{"formula": "paramontroseite VO2", "sg": "#62", "case": "+2% biaxial (001) strain at constant perpendicular cell length", "xc": "HSE06 hybrid DFT", "magnetic moment [μB per atom]": 0.3}
{"formula": "MnTa2O6", "sg": "C2/m", "case": "on the lattice of MnV2O6", "xc": "DFT (PBEsol)", "magnetic moment [μB per atom]": 0.6}
{"formula": "MgCeSn", "sg": "#139", "case": "under biaxial strain of +2% in the (100) plane", "xc": "DFT-LDA", "magnetic moment [μB per atom]": 0.3}
{"formula": "Ag2RhCu", "sg": "#99", "xc": "r2SCAN meta-GGA", "magnetic moment [μB per atom]": 0.2}
{"formula": "CaRuO4", "sg": "#88", "case": "under biaxial strain of -0.5% in the (001) plane", "xc": "r2SCAN meta-GGA", "magnetic moment [μB per atom]": 0.0}
{"formula": "FeGe2", "sg": "I4/mcm", "case": "at 6 GPa", "xc": "PBEsol+SOC", "magnetic moment [μB per atom]": 0.4}
{"formula": "V4Se4BrCl3", "sg": "#8", "xc": "r²SCAN+D3(BJ)", "magnetic moment [μB per atom]": 0.7}
{"formula": "Rb2MnBr4", "sg": "I4/mmm", "xc": "r2SCAN meta-GGA", "remark": "not the ground state", "magnetic moment [μB per atom]": 0.7}
{"formula": "Mn3Pt", "sg": "#221", "case": "under biaxial strain of +3% in the (110) plane", "xc": "r2SCAN meta-GGA", "magnetic moment [μB per atom]": 2.9}
{"formula": "antiperovskite Mn4N", "sg": "#221", "case": "pressurized to 6 GPa", "xc": "AM05", "magnetic moment [μB per atom]": 0.3, "experiment": "Mn4N (Pm-3m) at ambient pressure: saturation moment per atom = 0.234 μB (4.2 K, ferromagnetic component, neutron diffraction)"}
{"formula": "spinel MnV2O4", "case": "constrained to the ZnV2O4 lattice", "xc": "WC", "magnetic moment [μB per atom]": 1.2, "experiment": "unstrained MnV2O4 (spinel, Fd-3m): saturation moment per atom = 0.3 μB"}
{"formula": "NiO2F2", "sg": "#2", "case": "constrained to the PdO2F2 lattice", "xc": "LDA+U", "magnetic moment [μB per atom]": 0.0}
{"formula": "TiPdNiGa", "sg": "#216", "case": "constrained to the TiPdNiAl lattice", "xc": "HSE06 hybrid DFT", "magnetic moment [μB per atom]": 0.1}
{"formula": "Co2B", "sg": "#140", "xc": "r2SCAN meta-GGA", "magnetic moment [μB per atom]": 0.9, "experiment": "saturation moment per atom = 0.507 μB (printed per 3d atom)"}
{"formula": "Mn3ZnC", "sg": "#221", "case": "under biaxial strain of -2.4% in the (110) plane", "xc": "BLYP", "magnetic moment [μB per atom]": 1.4, "experiment": "unstrained Mn3ZnC (perovskite, Pm-3m): saturation moment per atom = 0.6 μB"}
{"formula": "Mn3Si", "sg": "#225", "case": "[001] axis strained uniaxially by -2.4%", "xc": "WC", "magnetic moment [μB per atom]": 0.3}
{"formula": "MnPd2", "sg": "Immm", "xc": "r2SCAN meta-GGA", "remark": "not the ground state", "magnetic moment [μB per atom]": 1.6}
{"formula": "Hf2VS3Te3", "sg": "#156", "case": "constrained to the Hf2NbS3Te3 lattice", "xc": "r²SCAN+rVV10", "magnetic moment [μB per atom]": 0.1}
{"formula": "YMnCoGe2", "sg": "#22", "xc": "PBEsol+SOC", "remark": "doubtful: the result may owe much to the strain of another method's geometry", "magnetic moment [μB per atom]": 0.7}
{"formula": "VRuIrGa", "sg": "#216", "case": "pressurized to 4.5 GPa", "xc": "r²SCAN+SOC", "magnetic moment [μB per atom]": 0.3}
{"formula": "PdNiF6", "sg": "#148", "case": "strained +2.25% in shear between [0001] and [11-20]", "xc": "r²SCAN+rVV10", "magnetic moment [μB per atom]": 0.2, "experiment": "unstrained PdNiF6 (LiSbF6 type, R-3): saturation moment per atom = 0.177 μB (4.2 K, magnetization vs 1/H)"}
{"formula": "CoPd5", "sg": "#189", "case": "under biaxial strain of +0.75% in the (10-10) plane", "xc": "HSE06 hybrid DFT", "remark": "doubtful: the cells may be in different spin or electronic states, so their differences needn't come from the stated change", "magnetic moment [μB per atom]": 0.6}
{"formula": "CoSnF6", "sg": "#148", "xc": "N12-SX", "magnetic moment [μB per atom]": 0.4}
{"formula": "HfCrPt4", "sg": "#47", "case": "constrained to the HfMoPt4 lattice", "xc": "rev-vdW-DF2", "magnetic moment [μB per atom]": 0.3}
{"formula": "RbFeSe2", "sg": "#15", "case": "+1.6% biaxial (010) strain at constant perpendicular cell length", "xc": "HSE12s", "magnetic moment [μB per atom]": 0.0}
{"formula": "Pr2Mn4Si3Ge", "sg": "#38", "xc": "MS1", "remark": "doubtful", "magnetic moment [μB per atom]": 1.2}
{"formula": "Bi2RuAlO6", "sg": "#148", "xc": "DFT-LDA", "magnetic moment [μB per atom]": 0.1}
{"formula": "VCo3Al2", "sg": "#123", "case": "[001] axis strained uniaxially by +2.4%", "xc": "r2SCAN meta-GGA", "magnetic moment [μB per atom]": 0.4}
{"formula": "Mn3FeRh2", "sg": "P4/mmm", "xc": "DFT-LDA", "magnetic moment [μB per atom]": 2.1}
{"formula": "PbMnBr2I2", "sg": "#12", "case": "constrained to the PbCdBr2I2 lattice", "xc": "HSE06+D3(BJ)", "magnetic moment [μB per atom]": 0.8}
{"formula": "Cu2NiCo", "sg": "P4/mmm", "xc": "r2SCAN meta-GGA", "magnetic moment [μB per atom]": 0.7}
{"formula": "B2 MnPd", "case": "under biaxial strain of -1.2% in the (001) plane", "xc": "TM", "remark": "not the ground state", "magnetic moment [μB per atom]": 2.2}